DFT results

## Hg3In2Se6 [Cm]
r2SCAN with spin-orbit coupling results
r2SCAN Rashba coefficient αR at the valence band maximum: 0.36 eV Å
valley splitting at the valence band maximum (r2SCAN): 0.000 meV

## NaCu2P [P4/nmm]
DFT-r2SCAN results
E_form: -0.3 eV atom⁻¹